DFT results

Ni1 O6 Ti3 (R3) was studied in DFT (PBE), where its formation energy equals -2.52 eV/atom. LiIn (Pm-3m) was studied in LAK (remark: doubtful: it includes the strain energy of another functional's geometry), where its formation energy equals -0.31 eV/atom. Within PET-OMat-S (machine-learned potential), ordered Cd0.5Hg0.5S0.5Te0.5 (P3m1) is found to have a formation energy of -0.28 eV/atom. Within PET-MAD-S 1.6 (machine-learned potential), Cl2 N1 Na4 P1 (P3m1) is found to have a formation energy of -1.11 eV/atom.